Calculated properties

| crystal | functional | dopant segregation energy referenced to the bulk [eV] | change in electron Schottky barrier height [eV] |
|---|---|---|---|
| Ge-site Al impurity in an a-Ti<sub>0.50</sub>(Si,Ge)0.50 film contacting Si<sub>0.5</sub>Ge<sub>0.5</sub> (site 1 of sample 13, coordination shell of 5 Ti and 1 Ge) | HSE06 + SOC | -0.89 | -0.114 |